Computed values

clean Ru(0001), surface Ru atom (bonded to 9 Ru, and to Cl of the adsorbate; level with the adsorbate-free surface's top heavy atom; one of 7 alike) beside reacted WCl6 (split into Cl4W (on Ru) and 2 × Cl (on Ru)), surface coverage 0.99 nm⁻² by r2SCAN+rVV10 (remark: other products may be lower) -> min. Ru-Ru bond distance 2.55 Å, d_max(Ru–Ru) 2.75 Å, ruthenium–chlorine bond distance to the adsorbate 2.50 Å